Simulation summary

At the SevenNet-l3i5 (machine-learned potential) level, KLaZr₂O₆ [Imm2, #44] shows a relative total energy (Pmma phase taken as zero) of 23.83 meV atom⁻¹.